Simulation summary

Formula	Space group	System	Method	Remark	Result
tetragonal Cr<sub>2</sub>Mn<sub>2</sub>Ir<sub>3</sub>Pt(113) surface	No. 115	-	r2SCAN	-	work function 4.63 eV
orthorhombic Y<sub>2</sub>Te<sub>2</sub>S	No. 62	-	r2SCAN+rVV10	-	density 5.70 g/cm³; energy above competing phases 63 meV/atom; cohesive energy 5.22 eV/atom
trigonal ZnGaAlAs<sub>2</sub>S	No. 156	-	r2SCAN	-	volume 21.9 Å³ per atom
Zr3Mo3B2CN3	Amm2	-	r2SCAN	-	magnetic moment 0.00 μB per atom
rhombohedral Bi<sub>2</sub>GeSe<sub>4</sub>(0001) surface	No. 166	-	r2SCAN+rVV10	-	ionization energy 5.88 eV
NiSnO3	R3c	-	r2SCAN+U	-	bulk modulus 195 GPa
tetragonal Fr<sub>2</sub>KSb	No. 129	-	r2SCAN+rVV10	-	bulk modulus 14 GPa
MnCo4Ru2B5	P-3m1	-	r2SCAN	-	density 7.76 g/cm³; energy above competing phases 274 meV/atom; cohesive energy 5.51 eV/atom; states at Fermi level 0.49 per eV per atom
monoclinic CuNi<sub>3</sub>O<sub>4</sub>	No. 12	-	r2SCAN+U	-	volume 9.3 Å³ per atom
monoclinic Li<sub>2</sub>Ni<sub>2</sub>Mo<sub>3</sub>O<sub>12</sub>	No. 15	-	a test of r2SCAN+U's magnetic order (no splitting calculated)	not an altermagnet	mean altermagnetic splitting in HSE06 0.000 eV
monoclinic FeIn<sub>4</sub>Si<sub>5</sub>	No. 12	-	r2SCAN	-	formation energy -0.02 eV per atom
rhombohedral CaFeO<sub>3</sub>	No. 167	-	r2SCAN+U	-	formation energy -2.22 eV per atom
K4LiBi11Fe12O38	F-43m	-	HSE06	-	theoretical least direct gap 2.33 eV
tetragonal Li<sub>4</sub>AgNiO<sub>3</sub>	No. 123	-	r2SCAN	the magnetic order is undecided	magnetic moment 0.00 μB per atom
tetragonal ZnGa<sub>2</sub>GeP<sub>4</sub>	No. 82	start: r²SCAN	G0W0 from r2SCAN	-	least direct gap by G0W0 from r2SCAN 1.98 eV; excess of the least direct gap over the band gap by G0W0 from r2SCAN 0.19 eV
orthorhombic ScTaB<sub>4</sub>(112) surface	No. 71	-	r2SCAN	-	surface energy 2.88 J/m²
rhombohedral MgInGaO<sub>4</sub>	No. 160	-	r2SCAN	-	theoretical band gap 2.76 eV
hexagonal Ag<sub>2</sub>HfO<sub>3</sub>	No. 173	-	r2SCAN	-	volume 15.0 Å³ per atom
orthorhombic Cu<sub>2</sub>Mo<sub>2</sub>O<sub>5</sub>	No. 51	-	r2SCAN	-	density 5.82 g/cm³; energy above competing phases 85 meV/atom; cohesive energy 5.25 eV/atom; states at Fermi level 0.32 per eV per atom
Nb2OTe2	P2/m	-	r2SCAN+rVV10	-	density 6.68 g/cm³; energy above competing phases 87 meV/atom; cohesive energy 5.44 eV/atom; states at Fermi level 0.39 per eV per atom
Sn3VO5	P21/c	-	r2SCAN+U+rVV10	-	theoretical least direct gap 1.02 eV
Ga3AlO6	P63/mcm	-	r2SCAN	-	formation energy -2.11 eV per atom
orthorhombic ZnVN<sub>2</sub>(001) surface	No. 33	-	r2SCAN	-	surface energy 1.23 J/m²
tetragonal BaLaMnF<sub>7</sub>	No. 107	-	r2SCAN+U	-	formation energy -3.69 eV per atom
trigonal RbKZrCl<sub>3</sub>F<sub>3</sub>	No. 147	-	r2SCAN	-	magnetic moment 0.00 μB per atom
hexagonal Zr<sub>3</sub>Co<sub>3</sub>GaGe<sub>2</sub>	No. 189	double counting: fixed, bands: pbesol, kelvin: 600	PBEsol+DMFT at 600 K with a fixed double counting, paramagnetic	-	paramagnet's gap by DMFT 0.0 eV; mass enhancement by DMFT 1.91; electronic heat capacity coefficient γ by DMFT, per formula unit 46.7 mJ/(mol K²); paramagnet's largest lasting local moment along one axis by DMFT 0.63 μB; largest instantaneous local moment along one axis by DMFT 1.54 μB
NaRuAlH6	F-43m	-	r2SCAN	-	magnetic moment 0.00 μB per atom
orthorhombic MgCrC	No. 57	-	r2SCAN	-	largest atomic moment 1.28 μB; magnetisation 0.00 T; size of the spin polarisation at Fermi level 0.00 %; lead of parallel spins over the best other order -6 meV per magnetic atom
monoclinic Na<sub>3</sub>AcBi<sub>2</sub>Se<sub>4</sub>S<sub>2</sub>	No. 12	-	r2SCAN	-	volume 27.1 Å³ per atom
BaMg2In2N4	P3m1	-	r2SCAN	-	density 5.60 g/cm³; energy above competing phases 120 meV/atom; cohesive energy 3.75 eV/atom
rhombohedral Ba<sub>8</sub>Mn<sub>3</sub>Os<sub>4</sub>WO<sub>24</sub>	No. 166	-	r2SCAN+U	the magnetic order is undecided	largest atomic moment 4.20 μB
triclinic Fe<sub>9</sub>(OH)<sub>27</sub>·5H<sub>2</sub>O	No. 1	-	r2SCAN+U+rVV10	-	formation energy -1.23 eV per atom